Simulation summary

With LAK ΔSCF on r2SCAN geometries, we obtain for an O atom (bonded to 2 Ti at 1.76 to 2.13 Å and 1 Hf at 2.09 Å; 3.1 Å from the defect's centre; 2.0 Å into the monoclinic HfO2(010) from the electrode's outer plane) at Si on Hf's site (3.4 Å into the monoclinic HfO2(010) from the electrode's outer plane) in a stack of monoclinic HfO2(010) between TiN(001) electrodes with 7.5 more O per nm² (remark: atoms' shifts narrowly missed their lab check; one small model of the interface; the shift's zero is unsure by a few tenths of an eV) a ΔBE(O 1s) vs. the defect-free m-HfO₂(010) mean at 3–5.5 Å from the metal of -0.85 eV. With HISS, we obtain for a vacant O site near the interface of the HfO₂/SiO₂ stack on the (110) face of Si (4.8 Å into the amorphous HfO2 from interface 2, the first interface of SiO2 with HfO2, at a site bonded to 3 Hf) (remark: one site in one model; not converged with the cell's size; a lower structure may be missing; the same calculation in HSE06 missed its lab check) a U_eff = E(q+1) + E(q−1) − 2E(q) at q = +1 of 0.42 eV. With transition-state theory on HSE06-D3(BJ)//r2SCAN+rVV10, we obtain for the reaction O-H* + SiMe3(NMe2) → O-SiMe3* + HNMe2 (SiMe3(NMe2) = (dimethylamino)trimethylsilane) on SiOCH model surface of methylated a-SiO₂ (2.8 Si-CH₃/nm², 1.4 OH/nm²) (1.45 nm² cell, gas at 10 Pa) (remark: not checked against measurements; one patch of a glass that a learned potential made; the slab may have a lower form) a −kB d ln k_des/d(1/T) of the gaseous product at 250 °C of 0.35 eV and a base-10 logarithm of the product desorption rate constant in s⁻¹ at 250 °C of 12.3. With r²SCAN, we obtain for an In atom (with a share of the trapped electrons; neighbours O at 2.08, 2.17, 2.18 and 2.22 Å; nearest metal Zn at 2.65 Å; 1.86 Å from the defect) at an O vacancy (charge 0; the missing O was bonded to 3 In and 1 Zn; nearest metals Zn at 1.8 Å, In at 1.9 Å, In at 2.1 Å, In at 2.2 Å and In at 3.6 Å) in amorphous In-Ga-Zn oxide (In:Ga:Zn = 2:1:1) (remark: such values missed their lab check, which had only other elements; a learned potential made the glass; includes a lasting rearrangement of the glass) a QCC C_Q for In-115 of -198 MHz and an EFG asymmetry parameter η of 0.72. Calculations on a surface Al atom (bonded to 3 O, and to F of the adsorbate; 0.3 Å above the adsorbate-free surface's top heavy atom) beside reacted CF3COOH (split into C2F3O2 (on Al) and H (on O)) on bare α-Al2O3(0001) (coverage 0.73 per nm²) with r2SCAN+rVV10 (remark: other products may be lower) yield a minimum bond distance r_min(Al–O) of 1.70 angstrom, an Al-O bond length (max) of 1.72 angstrom and an Al–F(ads) bond length of 2.00 angstrom. Calculations on the reaction OH* + BuPO3H2 → O2P(OH)Bu* + H2O (BuPO3H2 = butylphosphonic acid) on W native oxide, modeled as a-WO₃ with 4.1 OH/nm² (1.46 nm² cell) with ωB97M-V//r2SCAN+rVV10 (remark: r2SCAN+rVV10 missed its lab check on barriers; from a constrained structure, not a true saddle; one patch of a glass that a learned potential made) yield a transition-state energy relative to the adsorbed state of 1.05 eV and a transition-state level, with the zero of energy at the separated reactants of -0.51 eV. Calculations on the extrinsic superlattice stacking fault on (111) in Cu₃Pd [Pm3̄m] (with a shift of 1/3[-1-12] on each of two neighbouring planes) with LDA on r2SCAN geometries (remark: the same calculation in r2SCAN missed its lab check) yield a fault energy per unit area of 18.3 mJ/m². Calculations on a Cl atom (bonded to Hf, and to 2 Ru of the surface) of intact adsorbed HfCl4 on Ru(0001)-(2×2) with 0.25 ML of O in hcp sites (coverage 0.99 per nm²) with r2SCAN on r2SCAN+rVV10 geometries yield an atoms-in-molecules (AIM) charge on Cl in the ground state of -0.58 e, a final-state Bader charge of Cl, including the core-hole charge of -0.02 e and a Bader electrons gained by the adsorbate upon core-hole creation (overestimates the charge transfer) of 0.55. With r2SCAN+rVV10, we obtain for wurtzite Al0.75Sc0.25N with Ca on 6.25% of the cation sites and compensating vacancies on 2.08% of the N sites (stress-free, one quasi-random Al33Sc12Ca3N47 cell) (remark: this method missed its lab check) a piezoelectric coupling coefficient kt^2 of 20.2 %. With r2SCAN+rVV10, we obtain for the reaction SiH2Cl2(g) → SiH2Cl* + Cl* (dissociative adsorption) at the two atoms of one dimer (bare Si and bare Si) on Si(001)-(2×1):H with one Sb atom immediately below the reaction site, which is itself not part of the H coverage (2.36 nm² cell) (remark: not checked against measurements) an E_ads of the unreacted molecule (negative = bound) of -0.37 eV and a reaction energy relative to the separated reactants of -1.48 eV. Calculations on substitutional Co on the W site in 2H-WSe₂ (with the pure elements as reservoirs) with rev-vdW-DF2 with HSE06 band edges (remark: not checked against measurements) yield a formation energy ΔEf with the Fermi level at the center of the bandgap of 2.95 eV and a favored charge state for the Fermi level at the gap center of 0.00 e. Calculations on La,Nb-codoped polar orthorhombic HfO₂ (Pca2₁) with 6.25% La and 6.25% Nb on the cation sites ((001) film at +2% biaxial strain, one quasi-random Hf28La2Nb2O64 cell, single domain, axis 1 the long one and 3 along the polarization as counted from fluorite) with r2SCAN+rVV10 (remark: not checked against measurements) yield a stiffness tensor element c44 of 84 GPa, a stiffness tensor element c55 of 62 GPa and a stiffness tensor element c66 of 99 GPa.